Calculated properties

crystal, space group, case, theory, remark, result
tetragonal SrCa2Ga2, I4/mmm, "(100) face, thickness t = 14.5 Å", DFT (r2SCAN), -, γ_surf 0.6 J/m2
In8Al, I4/mmm, "(100) surface, 15.2 Å film", hybrid DFT (HSE06), -, calculated bandgap 0.0 eV
CdZn2O3, I4/mmm, "(110) surface, 6.7 Å film", DFT (r2SCAN), -, γ_surf 0.6 J/m2
tetragonal ordered CdS0.2Te0.8, I-4m2, -, DD-r2SCANH, -, calculated largest gap near E_F 1.742 eV; calculated HOMO-LUMO gap 1.742 eV
trigonal YSiTe3, P-31m, "P atom occupying a Te lattice site, 1 of 18 replaced", r2SCAN+D3(BJ), -, cell length a 7.226 Å; cell parameter along the c axis 7.155 Å; mean dopant–nearest-neighbour distance 2.187 Å; volume change per atom -2.752 %
GaAlNAs, Pmn21, -, PBEsol+D3(BJ), -, density of states N(E) averaged over approximately E_F ± 0.2 eV 0.078 states/eV per atom
cubic NbIrPb, F-43m, -, HISS, -, bulk modulus K 192 GPa
antiperovskite PdCu3N, -, "Pb atom occupying a Pd lattice site, 1 of 8 replaced", DFT (LDA), doubtful: it includes the strain energy of another functional's geometry, ΔE_sub 2.1 eV
rhombohedral Hf2InC, R3m, "(11-20) face, thickness t = 8.2 Å", vdW-DF, doubtful: it includes the strain energy of another functional's geometry, γ_surf 2.1 J/m2
tetragonal ZrFe4Si2, P4_2/mnm, "(001) face, thickness t = 9.2 Å", DFT (r2SCAN), -, γ_surf 2.3 J/m2
monoclinic Sr2Rh2Ga3, C2/m, "Co atom occupying a Rh lattice site, 1 of 8 replaced", hybrid DFT (HSE06), "doubtful: the cells may differ in a second way, such as a distortion that only some of them made, so their differences needn't come from the stated change", density of states N(E) averaged over approximately E_F ± 0.4 eV 0.332 states/eV per atom
monoclinic CuIrRu8Ni6, C2/m, -, hybrid DFT (HSE06), -, calculated bandgap 0.0 eV